Simulation summary

| Formula | Space group | System | Theory | Remark | Substitution energy E_sub [eV] |
|---|---|---|---|---|---|
| In5Al2P7 | P1 | Mg substituting for In (site 3 of 5), 1 in 10 | DFT (r2SCAN) | - | 0.36 |
| Ni3Sn-type Ti3In | - | Pt substitutional on In, 1 in every 6 substituted | DFT (PBEsol) | - | -0.62 |
| NaC | Immm, orthorhombic | Ba substitutional on Na, 1 in every 16 substituted | MACE-MPA-0 (machine-learned potential) | - | -0.62 |
| Nb3Mo5 | Im-3m, cubic | Ti substitutional on Nb, 1 in every 12 substituted | hybrid DFT (HSE06) | - | 0.08 |
| In2S | R-3m, rhombohedral | Pb substitutional on In (3-fold site), 1 in every 16 substituted | DFT (LDA) | doubtful: it includes the strain energy of another functional's geometry | 0.51 |
| MgHfZn2 | Fm-3m, cubic | Au substitutional on Zn, 1 in every 16 substituted | PET-OMAD-S (machine-learned potential) | - | -0.94 |
| Y2NbIr3 | P6_3/mmc, hexagonal | Hf substitutional on Nb, 1 in every 6 substituted | DFT (PBEsol) | - | -0.56 |
| CdZn3S2Se2 | Cm | Au substituting for Cd, 1 in 4 | GAM | doubtful: it includes the strain energy of another functional's geometry | 2.24 |
| Ti3SnO8 | P2, monoclinic | Cl substitutional on O (site 2 of 4), 1 in every 32 substituted | r2SCAN+D3(BJ)-ATM | doubtful: it includes the strain energy of another functional's geometry | 3.59 |
| In2Se | P6_3/mmc, hexagonal | Pb substitutional on In, 1 in every 16 substituted | DFT (LDA) | doubtful: it includes the strain energy of another functional's geometry | 0.23 |
| Ru2B3 | P6_3/mmc, hexagonal | Ag substitutional on Ru, 1 in every 16 substituted | BEEF-vdW | - | 4.36 |
| ZrWMo2S8 | P-6m2 | Cr substituting for Mo, 1 in 6 | DFT (r2SCAN) | doubtful: it includes the strain energy of another functional's geometry | 1.37 |
| TaV2C2 | R-3m, rhombohedral | Zr substitutional on vanadium, 1 in every 14 substituted | SCAN+rVV10 | doubtful: it includes the strain energy of another functional's geometry | -0.08 |
| Ge6Si5C3 | Cm, monoclinic | P substitutional on C (next to 4 Ge), 1 in every 6 substituted | r2SCAN+SOC | doubtful: it includes the strain energy of another functional's geometry | -1.24 |
| InAl7As8 | R3m, rhombohedral | Zn substitutional on Al (site 2 of 7), 1 in every 21 substituted | DFT (LDA) | doubtful: it includes the strain energy of another functional's geometry | 1.30 |
| RbGaPH | P3m1 | Ba substituting for Rb, 1 in 9 | optB88-vdW | - | 0.03 |
| Mg3MnO4 | Cmmm, orthorhombic | Fe substitutional on Mn, 1 in every 8 substituted | hybrid DFT (HSE06) | doubtful: it includes the strain energy of another functional's geometry | 0.65 |
| Hf3N2O3 | Cmc21 | S substituting for N (3-fold site), 1 in 8 | PET-OMat-S (machine-learned potential) | - | 1.02 |
| V4MnAl | P4/mmm, tetragonal | Zr substitutional on vanadium (next to 4 Al, 1 Mn and 9 V), 1 in every 16 substituted | PET-OMAD-S (machine-learned potential) | doubtful: it relaxed to a cell whose proportions differ from the given one's by over 8% | 0.24 |
| Si5C7 | Pmm2 | As substituting for Si (site 4 of 5), 1 in 20 | DFT (PBEsol) | - | 3.03 |
| ScCuIn | P6_3/mmc, hexagonal | Y substitutional on Sc, 1 in every 12 substituted | r2SCAN+SOC | doubtful: it includes the strain energy of another functional's geometry | -0.04 |
| τ-Co23B6 | - | Li substitutional on Co (next to 3 B), 1 in every 23 substituted | r2SCAN+rVV10 | doubtful: it includes the strain energy of another functional's geometry | 0.74 |
| La2Cu4AlSn3 | C222, orthorhombic | Ga substitutional on Sn (4-fold site), 1 in every 9 substituted | hybrid DFT (HSE06) | - | 0.14 |
| Ta2AlC MAX phase | P6_3/mmc, hexagonal | Sn substitutional on Al, 1 in every 8 substituted | optPBE-vdW | doubtful: it includes the strain energy of another functional's geometry | 0.90 |